DFT results

formula & symmetry & method & remark & highest optical phonon frequency at Γ [1/cm] \\
\hline
Cd$_{2}$Pb$_{2}$BiAs$_{3}$ & C2, monoclinic & r²SCAN & without LO-TO splitting & 193 \\